First-principles data

Ni<sub>3</sub>Pt<sub>4</sub>Zn (I4/mmm, No. 139) was studied in r²SCAN (remark: metallic, and in good metals electrons carry most of the heat), where its electronic thermal conductivity at 300 K from the Wiedemann–Franz law (PBEsol) equals 56 W/(m K), its B/G ratio equals 2.52, its longitudinal sound velocity equals 4.60 km/s, its transverse acoustic velocity equals 2.34 km/s, its v<sub>m</sub> equals 2.62 km/s, its Debye temperature equals 329 K and its minimum lattice thermal conductivity equals 0.92 W/(m K). BaRh<sub>2</sub>In (R-3m, No. 166) was studied in r²SCAN (remark: metallic, and in good metals electrons carry most of the heat), where its electronic heat conductivity λ<sub>e</sub> at 300 K by the Wiedemann–Franz–Lorenz law equals 14 W/(m K), its B/G ratio equals 2.55, its longitudinal sound velocity equals 3.74 km/s, its transverse acoustic velocity equals 1.90 km/s, its v<sub>m</sub> equals 2.13 km/s, its Debye temperature equals 214 K and its minimum lattice thermal conductivity equals 0.48 W/(m K). strontium monosilicide (Pnma, No. 62) was studied in r²SCAN (remark: metallic, and in good metals electrons carry most of the heat), where its electronic thermal conductivity at 300 K from the Wiedemann–Franz law (PBEsol) equals 19 W/(m K), its B/G ratio equals 1.32, its longitudinal sound velocity equals 5.24 km/s, its transverse acoustic velocity equals 3.22 km/s, its v<sub>m</sub> equals 3.56 km/s, its Debye temperature equals 350 K and its minimum lattice thermal conductivity equals 0.71 W/(m K). SrYRh<sub>4</sub> (F-43m, No. 216) was studied in r²SCAN (remark: metallic, and in good metals electrons carry most of the heat), where its electronic heat conductivity λ<sub>e</sub> at 300 K by the Wiedemann–Franz–Lorenz law equals 29 W/(m K), its B/G ratio equals 2.72, its longitudinal sound velocity equals 4.87 km/s, its transverse acoustic velocity equals 2.42 km/s, its v<sub>m</sub> equals 2.72 km/s, its Debye temperature equals 307 K and its minimum lattice thermal conductivity equals 0.78 W/(m K). V4InGeN2 (P-6m2) was studied in r²SCAN (remark: metallic, and in good metals electrons carry most of the heat), where its electronic heat conductivity λ<sub>e</sub> at 300 K by the Wiedemann–Franz–Lorenz law equals 12 W/(m K), its B/G ratio equals 1.76, its longitudinal sound velocity equals 5.85 km/s, its transverse acoustic velocity equals 3.33 km/s, its v<sub>m</sub> equals 3.70 km/s, its Debye temperature equals 472 K and its minimum lattice thermal conductivity equals 1.3 W/(m K). HoIr<sub>2</sub> (Fd-3m, No. 227) was studied in r²SCAN (remark: metallic, and in good metals electrons carry most of the heat), where its electronic heat conductivity λ<sub>e</sub> at 300 K by the Wiedemann–Franz–Lorenz law equals 9.5 W/(m K), its B/G ratio equals 2.33, its longitudinal sound velocity equals 4.47 km/s, its transverse acoustic velocity equals 2.34 km/s, its v<sub>m</sub> equals 2.61 km/s, its Debye temperature equals 299 K and its minimum lattice thermal conductivity equals 0.75 W/(m K). FeB-type thorium monosilicide was studied in r²SCAN (remark: metallic, and in good metals electrons carry most of the heat), where its electronic heat conductivity λ<sub>e</sub> at 300 K by the Wiedemann–Franz–Lorenz law equals 12 W/(m K), its B/G ratio equals 2.68, its longitudinal sound velocity equals 4.08 km/s, its transverse acoustic velocity equals 2.04 km/s, its v<sub>m</sub> equals 2.29 km/s, its Debye temperature equals 235 K and its minimum lattice thermal conductivity equals 0.54 W/(m K). Hf3TiC4 (Pm-3m) was studied in r²SCAN (remark: metallic, and in good metals electrons carry most of the heat), where its electronic heat conductivity λ<sub>e</sub> at 300 K by the Wiedemann–Franz–Lorenz law equals 38 W/(m K), its B/G ratio equals 1.28, its longitudinal sound velocity equals 6.76 km/s, its transverse acoustic velocity equals 4.18 km/s, its v<sub>m</sub> equals 4.61 km/s, its Debye temperature equals 600 K and its minimum lattice thermal conductivity equals 1.6 W/(m K). Within r²SCAN, ErGa3 (Pm-3m) (remark: metallic, and in good metals electrons carry most of the heat) is found to have an electronic heat conductivity λ<sub>e</sub> at 300 K by the Wiedemann–Franz–Lorenz law of 51 W/(m K), a B/G ratio of 1.87, a longitudinal sound velocity of 3.95 km/s, a transverse acoustic velocity of 2.20 km/s, a v<sub>m</sub> of 2.45 km/s, a Debye temperature of 276 K and a minimum lattice thermal conductivity of 0.66 W/(m K). Nb<sub>2</sub>CSb MAX phase (P6<sub>3</sub>/mmc, No. 194) was studied in r²SCAN (remark: metallic, and in good metals electrons carry most of the heat), where its electronic heat conductivity λ<sub>e</sub> at 300 K by the Wiedemann–Franz–Lorenz law equals 19 W/(m K), its B/G ratio equals 2.12, its longitudinal sound velocity equals 5.92 km/s, its transverse acoustic velocity equals 3.19 km/s, its v<sub>m</sub> equals 3.56 km/s, its Debye temperature equals 421 K and its minimum lattice thermal conductivity equals 1.1 W/(m K). Y<sub>2</sub>RuPd (P4/mmm, No. 123) was studied in r²SCAN (remark: metallic, and in good metals electrons carry most of the heat), where its electronic heat conductivity λ<sub>e</sub> at 300 K by the Wiedemann–Franz–Lorenz law equals 67 W/(m K), its B/G ratio equals 2.36, its longitudinal sound velocity equals 4.62 km/s, its transverse acoustic velocity equals 2.40 km/s, its v<sub>m</sub> equals 2.69 km/s, its Debye temperature equals 293 K and its minimum lattice thermal conductivity equals 0.70 W/(m K). Within r²SCAN, BaMgGa<sub>3</sub> (I-4m2, No. 119) (remark: metallic, and in good metals electrons carry most of the heat) is found to have an electronic heat conductivity λ<sub>e</sub> at 300 K by the Wiedemann–Franz–Lorenz law of 22 W/(m K), a B/G ratio of 1.36, a longitudinal sound velocity of 4.24 km/s, a transverse acoustic velocity of 2.58 km/s, a v<sub>m</sub> of 2.85 km/s, a Debye temperature of 296 K and a minimum lattice thermal conductivity of 0.63 W/(m K).